an extra W atom in organosilicate glass (SiCOH) with one methyl group to each Si, charge +1, Fermi level at mid-gap, mean over cells' lowest sites; DD-PBE0 on r²SCAN geometries (remark: not checked against measurements; the glass is a bond-switching model); dissolution energy with respect to a free W atom -1.92 eV